## hexagonal CdTe
r²SCAN results
elastic constant C33: 69.48 GPa
elastic constant C44: 11.53 GPa
Poisson's ratio (Hill average): 0.347
longitudinal speed of sound in a polycrystal: 3.214 km/s
transverse speed of sound in a polycrystal: 1.556 km/s
elastic Debye temperature: 158.7 K
measured: CdTe (F-43m): Debye temperature = 160 K (calorimetric, limit T to 0 K); CdTe (zincblende, F-43m): Poisson's ratio = 0.41, longitudinal speed of sound = 3.4 km/s (300 K), transverse speed of sound = 1.7 km/s (300 K)

## GeS in #160
GGA-PBE results
elastic constant C33: 33.84 GPa
elastic constant C44: 34.98 GPa
Poisson's ratio (Hill average): 0.216
longitudinal speed of sound in a polycrystal: 4.187 km/s
transverse speed of sound in a polycrystal: 2.520 km/s
elastic Debye temperature: 300.8 K

## CuAu-ordered GaInP2 in P-4m2
GGA-PBE results
elastic constant C33: 104.7 GPa
elastic constant C44: 49.97 GPa
Poisson's ratio (Hill average): 0.255
Vickers hardness (empirical estimate): 5.895 GPa
longitudinal speed of sound in a polycrystal: 5.225 km/s
transverse speed of sound in a polycrystal: 2.997 km/s

## Al2PSb in #156
GGA-PBE results
elastic constant C33: 132.2 GPa
elastic constant C44: 28.04 GPa
Poisson's ratio (Hill average): 0.262
Vickers hardness (empirical estimate): 5.212 GPa
longitudinal speed of sound in a polycrystal: 5.611 km/s
transverse speed of sound in a polycrystal: 3.186 km/s